{"formula": "Ti13N16", "sg": "I-43m", "xc": "r2SCAN meta-GGA", "incompressibility [GPa]": 250}
{"formula": "orthorhombic Zn2Al3Sb3Te2", "sg": "Imm2, orthorhombic", "xc": "r2SCAN+rVV10", "incompressibility [GPa]": 54}
{"formula": "Ag7MnO12", "sg": "F-43m", "xc": "r2SCAN meta-GGA", "incompressibility [GPa]": 129}
{"formula": "Na3VO4", "sg": "Pmn21", "xc": "r2SCAN meta-GGA", "incompressibility [GPa]": 50}
{"formula": "CaZn2P2", "sg": "P-3m1", "xc": "r2SCAN meta-GGA", "incompressibility [GPa]": 74}
{"formula": "SnGe4Si", "sg": "P42/n", "xc": "r2SCAN+rVV10", "incompressibility [GPa]": 66}
{"formula": "monoclinic LiGaWTeO8", "sg": "P2, monoclinic", "xc": "r2SCAN meta-GGA", "incompressibility [GPa]": 140}
{"formula": "hexagonal Sc3Mg2Pt3", "sg": "P63/mcm, hexagonal", "xc": "r2SCAN meta-GGA", "incompressibility [GPa]": 99}
{"formula": "monoclinic YZrF7", "sg": "P21, monoclinic", "xc": "r2SCAN meta-GGA", "incompressibility [GPa]": 52}
{"formula": "trigonal Fe4As2O9", "sg": "P321, trigonal", "xc": "r2SCAN+U", "incompressibility [GPa]": 41}
{"formula": "rhombohedral BaSb2(PO4)4", "sg": "R-3, rhombohedral", "xc": "r2SCAN+rVV10", "incompressibility [GPa]": 57}
{"formula": "tetragonal Mg4As2Te", "sg": "I-4m2, tetragonal", "xc": "r2SCAN meta-GGA", "incompressibility [GPa]": 46}
{"formula": "CsVO3", "sg": "Pbcm", "measured": "bulk modulus = 62.9 GPa (single crystal, linear P-V fit, diamond-anvil single-crystal XRD)", "xc": "r2SCAN meta-GGA", "incompressibility [GPa]": 25}
{"formula": "orthorhombic LaCu6Ti4Ru4O24", "sg": "Pmm2, orthorhombic", "xc": "r2SCAN meta-GGA", "incompressibility [GPa]": 228}
{"formula": "monoclinic CsPa3O2N4", "sg": "P21/c, monoclinic", "xc": "r2SCAN+rVV10", "incompressibility [GPa]": 133}
{"formula": "Zr5In7Ga5Sn3", "sg": "F222", "xc": "DFT-LDA", "incompressibility [GPa]": 103}
{"formula": "rhombohedral La4C9", "sg": "R3c, rhombohedral", "xc": "r2SCAN meta-GGA", "incompressibility [GPa]": 98}
{"formula": "tetragonal Ti3GeO8", "sg": "P4122, tetragonal", "xc": "r2SCAN meta-GGA", "incompressibility [GPa]": 196}
{"formula": "orthorhombic Ta3VNi2", "sg": "Fmm2, orthorhombic", "xc": "r2SCAN meta-GGA", "incompressibility [GPa]": 206}
{"formula": "Li2CdSiS4", "sg": "Pmn21", "xc": "r2SCAN meta-GGA", "incompressibility [GPa]": 44}
{"formula": "C40 MoSi2", "measured": "MoSi2 (I4/mmm): bulk modulus = 210 GPa", "xc": "r2SCAN+rVV10", "incompressibility [GPa]": 225}
{"formula": "orthorhombic In2VO4(AsO4)", "sg": "Amm2, orthorhombic", "xc": "r2SCAN meta-GGA", "incompressibility [GPa]": 85}
{"formula": "tetragonal MnIr4", "sg": "I4/m, tetragonal", "xc": "r2SCAN meta-GGA", "incompressibility [GPa]": 298}
{"formula": "trigonal CoPt2", "sg": "P-3m1, trigonal", "xc": "r2SCAN meta-GGA", "incompressibility [GPa]": 243}